{"formula": "tetragonal intermetallic RuPtNiAl3", "sg": "P4mm", "case": "lead-on-platinum substitution (Pb_Pt), 1 in every 4 substituted", "xc": "DFT-HSE06", "average DOS within approximately ±0.4 eV of the Fermi level [states/eV per atom]": 0.278}
{"formula": "trigonal intermetallic CoNi2Cu2", "sg": "P-3m1", "case": "(10-10) surface, film thickness 8.6 Å", "xc": "DFT-r2SCAN", "work function Φ [eV]": 4.44}